DFT results

Compound; Space group; System; Theory; Remark; Result
antiperovskite PtMn3N; Pm-3m; -; BEEF-vdW; not the ground state; "density of states N(E) averaged over approximately E_F ± 0.2 eV 0.845 states/eV per atom; spin polarization near the Fermi level 9.70 %; max. atomic spin moment m_s 3.264 μ_B"
PdTa; P4/nmm; -3% biaxial strain in the (001) plane; DFT (r2SCAN); -; "density of states N(E) averaged over approximately E_F ± 0.2 eV 0.495 states/eV per atom; energy difference ΔE with respect to the unstrained lattice 26.64 meV per atom; average in-plane normal stress (+ tensile, − compressive) -8.102 GPa"
Sc2InN; P63/mmc; -; LAK; -; density of states N(E) averaged over approximately E_F ± 0.2 eV 0.506 states/eV per atom
HgCu2GeS2Te2; Fmm2; on the lattice of Cu2HgSnS2Te2; MS-PBEl; -; density of states N(E) averaged over approximately E_F ± 0.2 eV 0.127 states/eV per atom
Pb2AlIn; P4/mmm; -; SCAN; -; "density of states N(E) averaged over approximately E_F ± 0.2 eV 0.413 states/eV per atom; ⟨v_F⟩ 10.47 10⁵ m/s"
Cu2MgBaSi2; P-3m1; -; HISS; -; density of states N(E) averaged over approximately E_F ± 0.2 eV 0.372 states/eV per atom
V2TaSn; Cmcm; -2.25% biaxial strain in the (001) plane; BLYP; -; density of states N(E) averaged over approximately E_F ± 0.2 eV 0.944 states/eV per atom
InB3P3As; P3m1; -; r2SCAN+rVV10; -; density of states N(E) averaged over approximately E_F ± 0.2 eV 0.179 states/eV per atom
In2Ag; Fm-3m; -; BEEF-vdW; -; "density of states N(E) averaged over approximately E_F ± 0.2 eV 0.407 states/eV per atom; ⟨v_F⟩ 11.71 10⁵ m/s"
IrSr2; Fm-3m; -; DFT-PBEsol; doubtful: the average over energy may be far from the value at the Fermi level itself, and can even change the other way; density of states N(E) averaged over approximately E_F ± 0.2 eV 0.876 states/eV per atom
AgPdTi2; Fm-3m; -; PBEsol+SOC; -; "density of states N(E) averaged over approximately E_F ± 0.2 eV 1.572 states/eV per atom; max. atomic spin moment m_s 0.372 μ_B; maximum magnitude of the site-projected orbital moment 0.002 μ_B"
ZnRh2Nb; P4/mmm; -; LDA (VWN); -; "density of states N(E) averaged over approximately E_F ± 0.2 eV 0.792 states/eV per atom; ⟨v_F⟩ 4.791 10⁵ m/s"
CaSrBr2; R-3m; -; BLYP; doubtful: it relaxed to a cell whose proportions differ from the given one's by over 8%; "density of states N(E) averaged over approximately E_F ± 0.2 eV 0.519 states/eV per atom; ⟨v_F⟩ 3.295 10⁵ m/s"
Pt3Nb2; Immm; -; hybrid DFT (HSE06); -; "density of states N(E) averaged over approximately E_F ± 0.2 eV 0.454 states/eV per atom; VRH shear modulus G 115.7 GPa; Young's modulus (Voigt–Reuss–Hill average) 302.1 GPa; Hill-averaged Poisson ratio 0.306; polycrystalline longitudinal elastic wave velocity v_l 5.063 km s⁻¹; transverse acoustic velocity v_T in polycrystalline form 2.678 km s⁻¹"
ZnRhSr; Imma; -; hybrid DFT (HSE06); -; density of states N(E) averaged over approximately E_F ± 0.2 eV 0.327 states/eV per atom
PtSc3Y3Si2; P-62m; -; vdW-DF3-opt2; -; density of states N(E) averaged over approximately E_F ± 0.2 eV 1.468 states/eV per atom